Computed values

* AuCuSn2 (P-3m1): AM05+SOC density of electronic states g(E) within roughly 0.2 eV on either side of the Fermi level 0.323 states/eV per atom, average Fermi velocity 11.20 10⁵ m/s